Crystal, Space group, Theory, Remark, m_e* [m0]
SnHf2S4Se2, Cm, rev-vdW-DF2, doubtful, 0.66
ScGeBiTe4, R3m, EV93, doubtful, 0.53